Simulation summary

WAs in I41md by MACE-MPA-0 (machine-learned potential) => volume 16.0 Å³ per atom
alpha-Si3N4, (0001) plane strained biaxially by +1% by PBE => energy relative to the unstrained cell 3.020 meV/atom, mean in-plane stress, positive in tension 4.649 GPa